First-principles data

At the HSE06-D3(BJ)//r2SCAN+rVV10 level, the reaction Hf(py)* + 4 F* → Hf vacancy + HfF4(py)(g) (py = pyridine) at a top Hf atom (originally bonded to 5 F and 1 O) on am-HfO2 with 6.7 F per nm² of surface (1.19 nm² cell) (remark: not checked against measurements; a state may be metastable; one patch of a glass that a learned potential made; the surface is metastable, as it has a lower form) shows a desorption energy of the etch product of 4.14 eV. At the rev-vdW-DF2//r2SCAN+rVV10 level, the reaction Al(CH3)* + 2 F* → Al vacancy + AlF2(CH3)(g) at a top Al atom (originally bonded to 3 O and 3 F) on fluorinated α-Al2O3(0001), with 15.3 F per nm² (1.37 nm² cell) (remark: not checked against measurements) shows a desorption energy of the etch product of 2.81 eV. At the RPBE//r2SCAN+rVV10 level, the reaction Al(Me2amd)* + 2 F* → AlF2(Me2amd)(g) (Me2amd = N,N'-dimethylacetamidinate) at the added Al atom (originally bonded to 5 F) on α-AlF3(01-12) + 1 AlF3 (1.92 nm² cell) (remark: not checked against measurements; a state may be metastable) shows a desorption energy of the etch product of 0.84 eV.